crystal	symmetry	case	method	remark	result	measured
ZrTiSi₂	No. 31	-	GGA-PBEsol	-	unit cell dimension a 3.700 Å; cell parameter along the b axis 6.696 Å; c-axis lattice parameter 5.138 Å	-
cubic AlSb	-	(110) surface plane, thickness t = 19.5 Å	PBE+D3(BJ)	-	surface formation energy 0.76 J/m2	-
MoReS₄	No. 51	neutral Mo antisite on the Re site, cell size N_atoms = 24	DFT-LDA	-	DOS within ~0.4 eV of E_F 0.363 states/eV per atom	-
HfTaS₂Te₂	No. 10	-	r2SCAN+D3(BJ)	-	E_form -1.10 eV per atom	-
Sr₂MnO₄	-	(001) surface slab, approx. thickness 12 Å, Pb instead of the outermost Sr	r²SCAN	-	DOS within ~0.2 eV of E_F 0.088 states/eV per atom; near-E_F spin polarization 85.11 %; highest spin moment of any atom 2.817 μB	-
Zn₂Mn₃O₈	No. 186	-	GGA-PBE	-	highest spin moment of any atom 2.765 μB	-
GeSb2Se2Te2	R3m	sheet, 1 layer	rev-vdW-DF2	doubtful	CBM depth below vacuum 4.94 eV	-
Pd₂Pt₄Ge₃	No. 38	(010) surface plane, thickness t = 5.8 Å	PET-MAD-S 1.6 (machine-learned potential)	-	surface formation energy 1.39 J/m2	-
NbW	Cmme	(010) surface, 9.2 Å film	GGA-PBEsol	-	DOS within ~0.2 eV of E_F 0.930 states/eV per atom	-
In₂GaSe₄	No. 156	-	PBE+D3(BJ)	-	E_form -0.44 eV per atom	-
GeSiO₄	No. 5	-	GGA-PBE	-	E_form -2.18 eV per atom	-
BaCaGa₄P₄	No. 164	neutral Ca interstitial, 30-atom supercell, referenced to the pure elements	PET-MAD-S 1.6 (machine-learned potential)	-	E_form -0.18 eV	-
MgPb₄SnSe₄S₂	No. 10	-	GLLB-SC	-	direction-averaged hole mass m_h (harmonic mean) 0.114 m₀	-
Pd₄SeO₃	No. 121	-	MACE-MPA-0 (machine-learned potential)	-	Hill shear modulus 26.13 GPa; E_VRH 72.87 GPa; highest Γ-point phonon frequency of the simulation cell 452.7 cm⁻¹; ΔH_mix relative to PdO (P42/mmc) and PdSe (P42/mmc) 108.8 meV per atom; Poisson's ratio from the Hill-averaged bulk and shear moduli 0.394; longitudinal sound velocity v_l (polycrystalline) 4.412 km/s	-
MgZrO3	R3c	(11-20) surface, 10.7 Å film	rigid-ion Morse (force field)	-	surface formation energy 2.22 J/m2	-
W2Mo3	C2/m	(100) surface, 12.9 Å film	WC	doubtful: it includes the strain energy of another functional's geometry	surface formation energy 3.31 J/m2	-
In2AlSb2As	Imm2	(100) surface, 4.4 Å film	GGA-PBE	-	CBM depth below vacuum 3.64 eV	-
Hf₃SSe₄Te	No. 156	substitutional Sb impurity at the Te site, site fraction 1/4	vdW-DF-cx	-	DOS within ~0.4 eV of E_F 0.192 states/eV per atom	-
BaPtSi₃	No. 107	(100) surface plane, thickness t = 6.6 Å	SevenNet-l3i5 (machine-learned potential)	-	surface formation energy 0.64 J/m2	-
InGaAl₂Se₂S₄	No. 6	-	PET-OMat-S (machine-learned potential)	-	bulk modulus 25 GPa	-
Cu₂AgTaSe₄	No. 111	substitutional Mo impurity at the Ta site, site fraction 1/4	GGA-PBEsol	-	unit cell dimension a 5.639 Å; c-axis lattice parameter 6.010 Å; average distance from the dopant site to its 4 nearest neighbors 2.423 Å; relative change in mean atomic volume -0.425 %	-
paraelectric CsH₂PO₄	-	-	AM05	-	E_form -1.91 eV per atom	formation enthalpy -374 kcal/mol (298 K)
O1-CoO2	P-3m1	sheet, 1 layer	vdW-DF-cx	-	net magnetization 0.29 μ_B/atom	-
CaSb₂	No. 63	(100) surface plane, thickness t = 6.8 Å	GGA-PBEsol	-	average nearest-neighbor distance 3.062 Å; slab thickness between the outermost nuclei 4.778 Å; minimum interatomic distance 2.871 Å	-